Al$_{7}$Ni$_{2}$Mn$_{7}$ (space group P4/mmm) was studied in DFT (r2SCAN), where its volume equals 13.3 Å³ per atom.